formula  symmetry  case  method  remark  result
reaction MoHCp(CO)3* → MoH(cyclo[CCHCHCHCH])(CO)3* + H* on Mo(110) precovered with 11.4 O per nm²  -  surface cell area 1.75 nm²  rev-vdW-DF2  this method missed its lab check on clean surfaces' barriers; the layer has a lower arrangement that the search missed; the barrier may be far too high, as the path may not begin at the reactant's lowest pose; it binds differently on the clean surface  coverage-induced shift of the transition-state energy from its clean-surface value, both relative to the gas phase 3.21 eV
strontium-doped Hf0.5Zr0.5O2, antipolar orthorhombic phase (Pbca), 3.12% of cation sites doped, 1.56% of oxygen sites vacant as compensation  -  coherent with the (111) plane of the polar phase at +2% biaxial strain, in its own most stable orientation, one SQS supercell (Zr16Hf15SrO63)  HSE06 on r2SCAN+rVV10 geometries  not checked against measurements  highest occupied energy level vs. that of the ferroelectric Pca2_1 film, aligned on the anions -0.06 eV; conduction-band-minimum shift from the polar Pca21 film's value, anion-aligned 0.23 eV
monoclinic zirconium oxide  P21/c  tantalum replacing zirconium adjacent to gallium replacing zirconium, charge -1, spin 1/2, about C1 symmetry, nucleus: O with 1 Ta at 2.02 Å and 2 Zr at 2.11 to 2.15 Å, 2.02 Å from the atom with the most spin  HSE06  -  ¹⁷O isotropic hyperfine coupling constant 3.56 MHz; ¹⁷O anisotropic HFCC A_aniso (A∥ = A_iso + 2A_aniso) -2.70 MHz; e²qQ/h for ¹⁷O -1.53 MHz; asymmetry parameter η 0.47; spin density integrated over the atom's Voronoi cell 0.025 electrons
c-indium sesquioxide  -  manganese replacing indium, C2-symmetric In site, charge +2, 2 unpaired electrons, free-carrier scattering excluded, 1×10²⁰ defects cm⁻³  PBEsol (partly with r2SCAN force constants) + T-matrix and Boltzmann transport  the same calculation in r2SCAN missed its lab check on dopants that give free carriers; leaves out scattering by the defect's spin or reorientation  mean phonon-defect scattering rate at 0.5 THz (mass perturbation only) 0.0046 ns⁻¹; mean phonon-defect scattering rate at 1 THz (mass perturbation only) 0.070 ns⁻¹; mean phonon-defect scattering rate at 1.5 THz (mass perturbation only) 0.35 ns⁻¹; mean phonon-defect scattering rate at 2 THz (mass perturbation only) 1.1 ns⁻¹; mean phonon-defect scattering rate at 3 THz (mass perturbation only) 5.9 ns⁻¹; mean phonon-defect scattering rate at 4 THz (mass perturbation only) 22 ns⁻¹
amorphous InGaZnO_x (In/Ga/Zn molar ratio 2/3/1)  -  Zn atom (bonded to 4 O at 1.89 to 2.02 Å) (the higher in coupling of 2 such), defect-free quenched configuration #6  r2SCAN with semicore states  such values missed their lab check; a learned potential made the glass  ⁶⁷Zn quadrupolar coupling constant C_Q 21.1 MHz
β-Si3N4(0001) surface with 6.0 NH2/nm² and 6.0 NH/nm²  -  reaction N-H* + Ti(OEt)4 → N-Ti(OEt)3* + EtOH (first ligand exchange), 1.50 nm² supercell  HSE06-D3(BJ)//r2SCAN+rVV10  not checked against measurements  energy change on reactant adsorption (adsorbed minus separated) -1.12 eV; energy of the separated products relative to the separated reactants -0.11 eV; final-state energy with the by-product desorbed, referenced to the isolated reactants (best site found) -0.23 eV; reaction energy from isolated reactants to adsorbed products (before desorption) -0.62 eV; volatile by-product desorption energy 0.51 eV
short-circuited Pt(111)/Hf0.5Zr0.5O2(111)/Pt(111) capacitor with the film in the ferroelectric Pca2_1 phase  -  6 cation planes thick, ordered alloy, fcc Pt strained to fit the film, abrupt single-domain model, polarization counted from cubic fluorite, with 1/2 O removed and 1/2 N added for each outermost cation at its top interface, polarized away from the top interface  TASK on r2SCAN+rVV10 geometries  not checked against measurements  normal component of the electric field within the film (negative if directed against the polarisation) 2.1 MV/cm
rutile stannic oxide  -  rhenium replacing tin, charge +2, spin 1/2, about D2h symmetry, nucleus: O with 3 Sn at 2.04 to 2.07 Å, 5.67 Å from the atom with the most spin, mean of 4 alike  r2SCAN on HSE06 geometries  in a test radical the isotropic part was over 25% off the all-electron value  ¹⁷O isotropic hyperfine coupling constant -1.04 MHz; ¹⁷O anisotropic HFCC A_aniso (A∥ = A_iso + 2A_aniso) -0.23 MHz
α-cristobalite SiO2(101) with 4.9 single silanols per nm²  -  O atom (in HORu; bonded to H and Ru; accepting an H bond from O) of the adsorbed product of the step O-Ru(EtCp)* + H2O + H2O → O-Ru(OH)* + EtCpH + H2O (earlier: Ru(EtCp)(dmpd) binds at O-H and loses dmpd as Hdmpd; dmpd = 2,4-dimethylpentadienyl), coverage 0.61 per nm²  PBEsol ΔSCF on r2SCAN+rVV10 geometries  its lab check passed, but had no case like this; the product may have lower forms  O 1s binding energy (referenced to the vacuum level of the adsorbate-free surface, calibrated to one measured line) 537.86 eV; XPS chemical shift of O 1s from the substrate component -0.08 eV
gas-phase dissociative ionization e⁻ + Te(NH2)(OtBu) → Te(NH2) + OtBu⁺ (rearranged) + 2 e⁻  -  -  B2GP-PLYP-D3(BJ)//ωB97X-D3(BJ)  not checked against measurements  minimum energy thermochemically required for the reaction at 0 K 8.25 eV
reaction Al(CH3)2Cl* → Al(CH3)Cl* + CH3* on Al-terminated Al3Ta(110) whose surface already holds 8.6 CH3O per nm²  -  surface cell area 1.4 nm²  RPBE//rev-vdW-DF2  the layer has a lower arrangement that the search missed; the surface itself rearranges; the layer rearranges into a higher form than its reference, and a lower one may exist; the clean surface was searched harder than the layer; it binds differently on the clean surface; the clean surface's value is doubtful  coverage-induced shift of the transition-state energy from its clean-surface value, both relative to the gas phase 2.97 eV
diffusion of the interstitial N along the coincidence interface of RuAl(110) with Ta-terminated WC-type TaN(0001)  -  matched at 6:10 surface cells, rotated by 24.7°, TaN strained by 1.6% and -0.5%  r²SCAN  this method missed its lab check; an idealized interface  barrier height for diffusive migration along [001] 1.94 eV; barrier height for diffusive migration along [1-10] 1.94 eV; migration barrier along the easiest direction, referenced to bulk -0.03 eV; migration barrier in the easiest direction minus the bulk's, plus the segregation energy -1.58 eV
Ga-Zn-O in the amorphous phase (Ga:Zn at. ratio 2:1)  -  O atom (bonded to 2 Ga and 1 Zn; 2.48 Å from the defect) at interstitial H (charge +1; as a hydroxyl; nearest metals Ga at 2.4 Å, Ga at 2.4 Å, Ga at 2.6 Å, Ga at 2.9 Å and Ga at 2.9 Å)  HSE06 on r2SCAN geometries  such values missed their lab check; a learned potential made the glass; includes a lasting rearrangement of the glass  ¹⁷O quadrupolar coupling constant C_Q 6.15 MHz
the aqueous cleavage of the Si-Si bond of Si(OH)3-SiH2F (a cluster model of silicon) by F⁻  -  3 further explicit waters, etchant at 1 mol/L, an alternative to the lowest path found, associative path  ωB97M-V/C-PCM//B3LYP-D4  this method missed its lab check  Gibbs free energy barrier at 25 °C (largest rise from the reactants or any preceding minimum) 38.0 kJ/mol
the aqueous cleavage of the Si-N bond of Si(OH)3-NHSiH3 (a cluster model of silicon nitride) by water  -  1 further explicit water, in pure water, associative path  ωB97M-V/C-PCM//B3LYP-D4  this method missed its lab check; ωB97M-V's Si-N barriers are far below those from measured etch rates  Gibbs free energy barrier at 25 °C (largest rise from the reactants or any preceding minimum) 102.5 kJ/mol; log10 of the reaction rate per bond in 1/s from the Eyring equation for pure water at 25 °C -5.2
CuAu-ordered GaAlAs2  P-4m2  Ni on Al's site, an ordered alloy  HSE06  this method missed its lab check on levels  zero-phonon line (ZPL) for electron capture at q = 0 1.47 eV